Calculations on randomly placed Si vacancies in CaSi [Cmcm] (6.2 per 100 lattice sites, or 12% of the Si sites) with r²SCAN on PBEsol geometries yield an estimated relative weight of Ca states in the Fermi-level PDOS of 66 % and an estimated relative weight of Si states in the Fermi-level PDOS of 34 %.

Calculations on H_{i} migration in molybdenum monophosphide (MoP) [P-6m2, hexagonal] (slowest diffusion direction, in the (001) plane, tunneling neglected) with r²SCAN + harmonic transition-state theory (remark: not checked against measurements) yield a log10 of the diffusion coefficient in m²/s at 100 °C of -29.5, a log10 of the diffusion coefficient in m²/s at 400 °C of -18.9, a log10 of the diffusion coefficient in m²/s at 800 °C of -14.0, an apparent activation energy of the diffusion coefficient at 400 °C of 1.76 eV and a log₁₀ of the diffusivity prefactor in m²/s at 400 °C of -5.7.

With r²SCAN+rVV10, we obtain for the etch step CHF3(g) → CHF2 (on 1 O) + F (on 1 Ga) (CHF3 breaking its C-F bond) on amorphous InGaZnO4 with an unpassivated surface (lateral cell area of 1.16 nm²) (remark: one patch of a glass that a learned potential made) a Bader charge of the reacting O at the TS of -1.23 e, a Bader charge of the reacting Ga at the TS of 1.99 e, a Bader charge of the reacting C at the TS of 1.71 e and a Bader charge of the reacting F at the TS of -0.74 e.

Calculations on the gas-phase reaction e + Mo(C6H6)(CO)2 → CO⁺ + Mo(C6H6)(CO) + 2e with r²SCAN-D4//ωB97X-D3(BJ) (remark: not checked against measurements) yield a 0 K thermochemical limit for the reaction of 16.20 eV.

With harmonic transition-state theory on rev-vdW-DF2, we obtain for breakdown of CH3C(C)O already adsorbed on iridium (111) into CH3CO* and adsorbed C (remark: this method missed its lab check on barriers) a log10 of the forward rate constant in s⁻¹ at 200 °C of 5.1, a log10 of the forward rate constant in s⁻¹ at 300 °C of 6.2, a log10 of the forward rate constant in s⁻¹ at 400 °C of 7.0 and a log10 of the reverse reaction rate per site in s⁻¹ at unit coverages and 300 °C of 5.4.

Calculations on the reaction Zr(CH3)4* → Zr(CH3)4(g) at the added Zr atom (originally bonded to 6 F) on β-ZrF4(100) with one added ZrF4 unit (lateral cell area of 1.54 nm²) with ωB97M-V//r²SCAN+rVV10 (remark: not checked against measurements) yield a ΔE_des of the etch product of 1.39 eV.

Calculations on the reaction Ni(iPr-amd)2* → Ni(CH3CH(CH2)NC(CH3)NCH(CH3)CH3)(iPr-amd)* + H* on Al/Ni-terminated NiAl(110) precovered with 8.5 H per nm² (1.64 nm² cell, iPr-amd: N,N'-diisopropylacetamidinate) with rev-vdW-DF2 (remark: this method missed its lab check on clean surfaces' barriers) yield an intrinsic activation energy of the surface step, from the adsorbed reactant of 1.30 eV.

Calculations on the etch step (*O)3SiBr + HF(g) → (*O)3SiF + HBr(g) (HF replacing Br) on hydroxylated α-cristobalite SiO2(101) (4.9 OH/nm², single silanols) (periodic slab with a lateral area of 1.63 nm²) with r²SCAN+rVV10 (remark: not checked against measurements) yield an E_ads of the reactant (negative if bound) of -0.55 eV, an E(separated products) − E(separated reactants) of -0.59 eV, a reaction energy ΔE_r (free reactants to adsorbed products, desorption excluded) of -0.90 eV and an E_des of the gaseous product of 0.31 eV.

With DFT (r2SCAN), we obtain for tetragonal (P42/nmc) Hf0.5Zr0.5O2 with Cr on 18.8% of the cation sites and compensating vacancies on 4.69% of the O sites (stress-free, one quasi-random Hf13Zr13Cr6O61 cell) (remark: the same calculation in r2SCAN+rVV10 missed its lab check; the tetragonal cell is distorted, and is tetragonal only on average) an average clamped static dielectric constant of 27.7, a minimum principal value of the static relative permittivity tensor at fixed strain of 21.2, an intermediate principal component of the static permittivity tensor (clamped) of 27.1 and a highest principal component of the static clamped-strain permittivity of 34.7.

With HSE06 on r²SCAN geometries, we obtain for an O atom (bonded to 1 In, 1 Ga and 1 Zn; 3.41 Å from the defect) at interstitial H (charge -1; as a hydroxyl; nearest metals In at 2.7 Å, In at 2.8 Å, In at 2.8 Å, Ga at 2.9 Å and Zn at 3.3 Å) in In-Ga-Zn oxide (amorphous, 3:1:2 metal atomic ratio) (remark: such values missed their lab check; a learned potential made the glass; it may ionize in a larger cell; metals trap two of the electrons, and in HSE06 such forms are almost never as stable as charge +1) a ¹⁷O quadrupolar coupling constant C_Q of 6.57 MHz.

Calculations on the B(OH)F-OSi(OH)3 + F⁻ reaction in water (B-O cleavage, borosilicate glass cluster model) (3 additional explicit water molecules, 1 M etchant, associative mechanism) with ωB97M-V/SMD//B3LYP-D4 (remark: this method missed its lab check; no saddle was found, so a constrained structure stands in for it) yield an electronic energy ΔE of the second TS (rupture of the B–O bond) measured from the separated reactants of -1.5 kJ mol⁻¹.

With ωB97M-V//ωB97X-D3(BJ), we obtain for the CF3CO2⁺ (weakly bound adduct) + H⁻ channel in electron-impact dipolar dissociation of gas-phase CF3COOH (parent molecule: trifluoroacetic acid) (remark: not checked against measurements) a 0 K thermochemical limit for the reaction of 11.51 eV.